{"compound": "trigonal Zr2Pd4ZnAl", "space_group": "No. 164", "system": "(10-10) facet, film 7.4 angstroms in thickness", "method": "r2SCAN", "work function [eV]": 3.86}
{"compound": "Cu5Zn6", "space_group": "Immm", "system": "(010) surface, 9.4 Å film", "method": "r2SCAN", "work function [eV]": 4.29}
{"compound": "HfPd2Ag", "space_group": "P4/mmm", "system": "(110) surface, 12.0 Å film", "method": "HSE06", "work function [eV]": 4.39}
{"compound": "CaCo2Si2", "system": "(100) film, about 10 Å thick, with Zn for the outermost Co", "method": "r2SCAN", "work function [eV]": 4.16}
{"compound": "Sc2CrC2", "space_group": "C2/m", "system": "(001) surface, 11.0 Å film", "method": "HSE06", "work function [eV]": 3.18}
{"compound": "tetragonal LaPd4Sn2", "space_group": "No. 136", "system": "(001) facet, film 8.5 angstroms in thickness", "method": "rev-vdW-DF2", "work function [eV]": 4.32}
{"compound": "monoclinic TaNb6Mo2", "space_group": "No. 12", "system": "(100) facet, film 19.5 angstroms in thickness", "method": "PBEsol", "work function [eV]": 3.90}
{"compound": "orthorhombic Rh3Ni", "space_group": "No. 47", "system": "(110) facet, film 6.5 angstroms in thickness", "method": "HSEsol", "remark": "doubtful", "work function [eV]": 4.99}
{"compound": "Ir3Ni", "system": "(100) film, ~8 Å thick, outermost Ir replaced by Pt", "method": "HSE06", "remark": "doubtful", "work function [eV]": 4.97}
{"compound": "MgHfPtPd", "space_group": "F-43m", "system": "(110) surface, 9.1 Å film", "method": "r2SCAN", "work function [eV]": 4.09}
{"compound": "Ba2Pt2Al", "space_group": "R-3m", "system": "(10-10) surface, 7.5 Å film", "method": "r2SCAN", "work function [eV]": 2.79}
{"compound": "hexagonal Au7Cu2", "space_group": "No. 189", "system": "(10-10) facet, film 13.3 angstroms in thickness", "method": "r2SCAN+D3(BJ)", "work function [eV]": 5.13}
{"compound": "monoclinic Ba2Ir2BGe2", "space_group": "No. 12", "system": "(010) facet, film 10.7 angstroms in thickness", "method": "HSE06", "work function [eV]": 3.45}
{"compound": "cubic YbHg", "space_group": "No. 221", "system": "(110) facet, film 10.4 angstroms in thickness", "method": "PBEsol", "work function [eV]": 3.38}
{"compound": "cubic VMo", "space_group": "No. 227", "system": "(111) facet, film 10.5 angstroms in thickness", "method": "PBEsol", "work function [eV]": 3.88}
{"compound": "monoclinic HfTaS2Se2", "space_group": "No. 10", "system": "sheet, 1L", "method": "r2SCAN+D3(BJ)", "remark": "doubtful", "work function [eV]": 5.04}